Si(100)-(2×1) with two F atoms per dimer, one at each end, N atom (in C6H18N3Sn; bonded to 2 C and Sn; one of 3 alike) of reacted Sn(NMe2)4 (split into C6H18FN3Sn (with F from the slab, with no bond to the surface) and C2H6N (on Si)), 0.85 nm⁻² coverage
functional: r²SCAN ΔSCF on r²SCAN+rVV10 geometries
remark: not checked against measurements; other products may be lower
core-level N 1s binding-energy shift (relative to N bonded to 2 C and Sn in gaseous Sn(NMe2)4): 0.65 eV
initial-state part of the N 1s shift (relative to N bonded to 2 C and Sn in gaseous Sn(NMe2)4): 1.75 eV
final-state (screening) part of the N 1s shift (relative to N bonded to 2 C and Sn in gaseous Sn(NMe2)4): -1.10 eV

β-Si3N4(0001) (6.0 OH/nm², 6.0 NH/nm²), N atom (in C8H25N4Zr; bonded to 2 C and Zr; accepting an H bond from O; one of 3 alike) of reacted Zr(NMe2)4 (turned into C8H25N4Zr (with H from the slab, on O)), 0.67 nm⁻² coverage
functional: r²SCAN ΔSCF on r²SCAN+rVV10 geometries
remark: not checked against measurements; the surface is metastable, as it has a lower form; other products may be lower
core-level N 1s binding-energy shift (relative to N bonded to 2 C and Zr in gaseous Zr(NMe2)4): 0.51 eV
initial-state part of the N 1s shift (relative to N bonded to 2 C and Zr in gaseous Zr(NMe2)4): 1.30 eV
final-state (screening) part of the N 1s shift (relative to N bonded to 2 C and Zr in gaseous Zr(NMe2)4): -0.79 eV